{"formula": "tetragonal HfAu₂", "sg": "I4/mmm, tetragonal", "case": "constrained to the TiAu₂ lattice", "xc": "SCAN+rVV10", "DOS near E_F (about ±0.2 eV) [states/eV per atom]": 0.376, "avg. Fermi velocity v_F [10⁵ m/s]": 3.476}
{"formula": "monoclinic HfVSi₂O₇", "sg": "C2, monoclinic", "case": "at p = 1.5 GPa", "xc": "PET-OMat-S (machine-learned potential)", "cell volume per atom [Å³/atom]": 11.9}
{"formula": "Pd6Au2Zn3Cd", "sg": "I4mm", "xc": "HSE06", "formation energy per atom [eV/atom]": -0.53}
{"formula": "triclinic Li₂Sn₂BrCl₅", "sg": "P1, triclinic", "xc": "AM05", "formation energy per atom [eV/atom]": -1.47}
{"formula": "rhombohedral Na₄BaAs₂", "sg": "R3̄m, rhombohedral", "xc": "PBEsol", "Θ_D (elastic) [K]": 252.7}
{"formula": "triclinic Sr₂IrBiO₆", "sg": "P1̄, triclinic", "xc": "r2SCAN", "remark": "not the ground state; doubtful", "formation energy per atom [eV/atom]": -1.89}
{"formula": "trigonal Al₈P₄As₃Sb", "sg": "P3m1, trigonal", "case": "-1.5% uniaxial strain parallel to [112̄0]", "xc": "HSE06", "calculated E_g^dir [eV]": 1.109, "energy relative to the unstrained structure [meV atom⁻¹]": 1.975, "uniaxial stress (tension positive) [GPa]": -1.877}
{"formula": "orthorhombic CaLa₂AgAl₃Ge₂", "sg": "Amm2, orthorhombic", "xc": "PET-OMat-S (machine-learned potential)", "remark": "without LO-TO splitting", "highest optical phonon frequency at Γ [cm⁻¹]": 250}
{"formula": "CaRh2TlSi", "sg": "I4mm", "case": "at 5 GPa", "xc": "PBEsol", "remark": "without LO-TO splitting", "highest optical phonon frequency at Γ [cm⁻¹]": 403}
{"formula": "monoclinic Ti₂Mo₂N₃", "sg": "C2/m, monoclinic", "xc": "rSCAN", "DOS near E_F (about ±0.2 eV) [states/eV per atom]": 0.484}
{"formula": "hexagonal magnesium oxide (MgO)", "sg": "P6₃/m, hexagonal", "lab value": "MgO (magnesia, Fm-3m): band gap 7.8 eV", "xc": "AK13", "calculated E_g^dir [eV]": 6.020}
{"formula": "orthorhombic Li₂SiS₃", "sg": "Cmc2₁, orthorhombic", "xc": "r2SCAN+D3(BJ)", "static dielectric constant κ": 6.5}